According to GGA-PBEsol, cubic Mn2FeZn (F-43m) (remark: doubtful) has a near-Fermi-level density of states (DOS, window half-width ≈ 0.2 eV) of 0.971 states/eV per atom, a Fermi velocity averaged over the Fermi surface of 1.445 10⁵ m/s, a modulus of rigidity (Hill average) of 59.27 GPa, a polycrystalline Young's modulus (Hill) of 158.6 GPa, an elastic stiffness constant C11 of 187.1 GPa and an elastic stiffness constant C12 of 150.8 GPa.

At the HSE level, tetragonal BaAgZnAs2 (I-4m2) (in the BaCuZnAs2 lattice) shows a near-Fermi-level density of states (DOS, window half-width ≈ 0.2 eV) of 0.328 states/eV per atom.

According to HISS, tetragonal RuPt2Au (P4/mmm) has a near-Fermi-level density of states (DOS, window half-width ≈ 0.2 eV) of 0.620 states/eV per atom and a Fermi velocity averaged over the Fermi surface of 5.428 10⁵ m/s.

According to HSE, cubic Rh3Co (Pm-3m) has a near-Fermi-level density of states (DOS, window half-width ≈ 0.2 eV) of 0.712 states/eV per atom, a DOS spin polarization near EF of -33.92 % and a highest spin magnetic moment among all atomic sites of 2.445 Bohr magnetons.

According to DFT-LDA, triclinic ZrAuCl6 (P-1) has a near-Fermi-level density of states (DOS, window half-width ≈ 0.2 eV) of 0.563 states/eV per atom.

According to r²SCAN, monoclinic IrAl (Pm) (in the AgAl lattice) (remark: doubtful: the average over energy may be far from the value at the Fermi level itself, and can even change the other way) has a near-Fermi-level density of states (DOS, window half-width ≈ 0.2 eV) of 0.352 states/eV per atom.

According to GAM, Ti6Si2C (P-62m) has a near-Fermi-level density of states (DOS, window half-width ≈ 0.2 eV) of 0.398 states/eV per atom.

At the GGA-PBEsol level, tetragonal NiIn2 (I4/mcm) (in the IrIn2 lattice) shows a near-Fermi-level density of states (DOS, window half-width ≈ 0.2 eV) of 0.483 states/eV per atom.

According to r²SCAN, D022 VNi3 (biaxial ε∥ = +1.5%, (001) plane) has a near-Fermi-level density of states (DOS, window half-width ≈ 0.2 eV) of 0.609 states/eV per atom, a Fermi velocity averaged over the Fermi surface of 2.881 10⁵ m/s, a strain energy per atom of 4.805 meV atom⁻¹ and an average in-plane stress (tensile positive) of 4.628 GPa.

At the GGA-PBEsol level, tetragonal YCoGa5 (P4/mmm) shows a near-Fermi-level density of states (DOS, window half-width ≈ 0.2 eV) of 0.278 states/eV per atom.

At the HSE level, cubic ScCu4Al (F-43m) shows a near-Fermi-level density of states (DOS, window half-width ≈ 0.2 eV) of 0.127 states/eV per atom.

According to DFT-LDA, monoclinic V4Ni (C2/m) has a near-Fermi-level density of states (DOS, window half-width ≈ 0.2 eV) of 1.140 states/eV per atom.

At the optB88-vdW+SOC level, tetragonal YRu2Ga2C (P4/mmm) (in the YFe2Ga2C lattice) shows a near-Fermi-level density of states (DOS, window half-width ≈ 0.2 eV) of 0.495 states/eV per atom.

At the WC level, hexagonal Ti4AlC2S (P-6m2) shows a near-Fermi-level density of states (DOS, window half-width ≈ 0.2 eV) of 0.291 states/eV per atom.

According to GGA-PBEsol, orthorhombic AgAuIn2Bi2 (F222) has a near-Fermi-level density of states (DOS, window half-width ≈ 0.2 eV) of 0.385 states/eV per atom.

According to WC, hexagonal TaAg3 (P-6m2) has a near-Fermi-level density of states (DOS, window half-width ≈ 0.2 eV) of 0.486 states/eV per atom and a Fermi velocity averaged over the Fermi surface of 6.278 10⁵ m/s.

According to HSE, PtCo3Si4 (R3) has a near-Fermi-level density of states (DOS, window half-width ≈ 0.2 eV) of 0.305 states/eV per atom.

At the r2SCAN+SOC level, monoclinic FrAgF5 (C2/m) (biaxial ε∥ = +2%, (010) plane) shows a near-Fermi-level density of states (DOS, window half-width ≈ 0.2 eV) of 0.074 states/eV per atom.

At the PBEsol+D3(BJ) level, orthorhombic Sn2Pb3Si3 (Cmm2) (biaxial ε∥ = -1%, (001) plane) shows a near-Fermi-level density of states (DOS, window half-width ≈ 0.2 eV) of 0.182 states/eV per atom.

At the BEEF-vdW level, Rh2ZnIn (P4/mmm) shows a near-Fermi-level density of states (DOS, window half-width ≈ 0.2 eV) of 0.356 states/eV per atom and a Fermi velocity averaged over the Fermi surface of 5.608 10⁵ m/s.

According to HSE12, TiRuCu4 (F-43m) has a near-Fermi-level density of states (DOS, window half-width ≈ 0.2 eV) of 0.567 states/eV per atom.

At the GGA-PBEsol level, monoclinic BaSrSb2As2 (Pm) (remark: doubtful) shows a near-Fermi-level density of states (DOS, window half-width ≈ 0.2 eV) of 0.298 states/eV per atom.

At the GGA-PBEsol level, SrTiPt2Al (I-4m2) shows a near-Fermi-level density of states (DOS, window half-width ≈ 0.2 eV) of 1.041 states/eV per atom, a modulus of rigidity (Hill average) of 29.75 GPa, a polycrystalline Young's modulus (Hill) of 81.83 GPa, an elastic stiffness constant C11 of 127.1 GPa, an elastic stiffness constant C12 of 97.15 GPa and an elastic stiffness constant C13 of 94.42 GPa.

According to MS-B86bl, rhombohedral PtSe (R3m) (biaxial ε∥ = +1%, (0001) plane) has a near-Fermi-level density of states (DOS, window half-width ≈ 0.2 eV) of 0.474 states/eV per atom.

At the MS1 level, tetragonal GaAl2N2As (I-4m2) shows a near-Fermi-level density of states (DOS, window half-width ≈ 0.2 eV) of 0.103 states/eV per atom.

At the rev-vdW-DF2 level, rhombohedral Au2Ga2Se3Te (R3m) (in the Tl2Ga2Se3Te lattice) shows a near-Fermi-level density of states (DOS, window half-width ≈ 0.2 eV) of 0.376 states/eV per atom.

According to rev-vdW-DF2, orthorhombic HfTiC (Fmmm) (in the HfMoC lattice) has a near-Fermi-level density of states (DOS, window half-width ≈ 0.2 eV) of 0.585 states/eV per atom.

According to DFT-LDA, YPd2Al (P63/mmc) (at 3 GPa) has a near-Fermi-level density of states (DOS, window half-width ≈ 0.2 eV) of 0.556 states/eV per atom.

According to GGA-PBEsol, Ca2IrInN (P4/mmm) has a near-Fermi-level density of states (DOS, window half-width ≈ 0.2 eV) of 0.489 states/eV per atom.

According to TASK, TaWSe3Te (P3m1) has a near-Fermi-level density of states (DOS, window half-width ≈ 0.2 eV) of 0.437 states/eV per atom.

According to LDA (VWN), CrFe2Ni (P4/mmm) (at 2.5 GPa) (remark: doubtful: the run may have ended in a false, metastable or unconverged electronic or spin state) has a near-Fermi-level density of states (DOS, window half-width ≈ 0.2 eV) of 1.507 states/eV per atom, a Fermi velocity averaged over the Fermi surface of 2.002 10⁵ m/s and a highest spin magnetic moment among all atomic sites of 0.000 Bohr magnetons.

According to r²SCAN, cubic copper selenophosphate (P-43m) (+1% biaxial (001) strain at constant perpendicular cell length) has a near-Fermi-level density of states (DOS, window half-width ≈ 0.2 eV) of 0.347 states/eV per atom, a strain energy per atom of 2.019 meV atom⁻¹ and an average in-plane stress (tensile positive) of 1.480 GPa.